Simulation summary

formula & space group & system & theory & remark & result \\
\hline
orthorhombic TiRh & No. 51 & - & r²SCAN & - & density of electronic states g(E) within roughly 0.4 eV on either side of the Fermi level 0.920 states/eV per atom; Hill shear modulus 59.72 GPa; Young's modulus (Voigt–Reuss–Hill average) 163.2 GPa; VRH Poisson's ratio 0.366; longitudinal wave velocity of the polycrystalline aggregate 5.765 km/s; isotropic aggregate V_S 2.650 km/s \\
YTiAu6 & P1 & P1 order with 67% unlike pairs & GGA-PBEsol & - & density of electronic states g(E) within roughly 0.4 eV on either side of the Fermi level 0.511 states/eV per atom; ΔE relative to the Pmm2 configuration 6.223 meV atom⁻¹ \\
cubic CoIrAl & No. 216 & magnetic configuration: parallel & LDA & - & density of electronic states g(E) within roughly 0.4 eV on either side of the Fermi level 0.791 states/eV per atom; spin polarization around the Fermi energy -51.71 %; maximum atom-resolved spin moment 1.633 μ_B \\
tetragonal SrCaNi₈Sn₄ & No. 97 & (110) in-plane biaxial strain of +1.6% & r²SCAN & - & density of electronic states g(E) within roughly 0.4 eV on either side of the Fermi level 0.698 states/eV per atom; strain energy E_s 3.329 meV atom⁻¹; average of the two in-plane principal stresses (tension taken as positive) 2.124 GPa \\
Sr3Pd3Ga2Sn & Imm2 & - & r²SCAN+SOC & - & density of electronic states g(E) within roughly 0.4 eV on either side of the Fermi level 0.450 states/eV per atom \\
Cs2MoI3Br3 & P-3m1 & +1% biaxial strain in the (0001) plane & r²SCAN & - & density of electronic states g(E) within roughly 0.4 eV on either side of the Fermi level 0.486 states/eV per atom; spin polarization around the Fermi energy 76.46 %; maximum atom-resolved spin moment 1.892 μ_B; strain energy E_s 0.583 meV atom⁻¹; average of the two in-plane principal stresses (tension taken as positive) 0.301 GPa \\
orthorhombic IrIn₂ & No. 70 & uniaxial strain ∥ [100]: -0.75% & r²SCAN & - & density of electronic states g(E) within roughly 0.4 eV on either side of the Fermi level 0.495 states/eV per atom; strain energy E_s 0.503 meV atom⁻¹; uniaxial tensile stress (negative in compression) -0.960 GPa \\
cubic Nb₁₅Sn & No. 221 & - & OFR2 & - & density of electronic states g(E) within roughly 0.4 eV on either side of the Fermi level 1.163 states/eV per atom \\
cubic Hf₄NiPd₇Pb₄ & No. 215 & - & r²SCAN & - & density of electronic states g(E) within roughly 0.4 eV on either side of the Fermi level 0.411 states/eV per atom \\
trigonal Cd₂Sn₄Se₅Te & No. 156 & - & WC & - & density of electronic states g(E) within roughly 0.4 eV on either side of the Fermi level 0.135 states/eV per atom \\
La2Pd & Pnma & - & GGA-PBEsol & - & density of electronic states g(E) within roughly 0.4 eV on either side of the Fermi level 1.049 states/eV per atom \\
hexagonal Ga₂AlN₂Sb & No. 186 & pressure: 1.5 GPa & LDA & doubtful & density of electronic states g(E) within roughly 0.4 eV on either side of the Fermi level 0.197 states/eV per atom \\
orthorhombic Ba₇Y₃C₂ & No. 65 & - & r²SCAN & - & density of electronic states g(E) within roughly 0.4 eV on either side of the Fermi level 1.400 states/eV per atom \\
monoclinic MnCoFe₆Pt₂Ni₆ & No. 8 & - & r²SCAN & - & density of electronic states g(E) within roughly 0.4 eV on either side of the Fermi level 0.788 states/eV per atom; spin polarization around the Fermi energy -63.51 %; maximum atom-resolved spin moment 3.701 μ_B \\
tetragonal Hf₂MnAu₉ & No. 123 & - & optB86b-vdW & - & density of electronic states g(E) within roughly 0.4 eV on either side of the Fermi level 0.851 states/eV per atom; spin polarization around the Fermi energy -18.89 %; maximum atom-resolved spin moment 4.053 μ_B \\
rhombohedral Ga₄Al₂N₃AsP₂ & No. 146 & (0001) in-plane biaxial strain of +1.6% & BLYP & - & density of electronic states g(E) within roughly 0.4 eV on either side of the Fermi level 0.077 states/eV per atom \\